DFT results

Formula; Symmetry; System; Method; WF [eV]
tetragonal Zn4Rh5Mg; P4/mmm, #123; (1 1 0)-oriented surface, t_film = 6.4 Å; HSE06; 4.7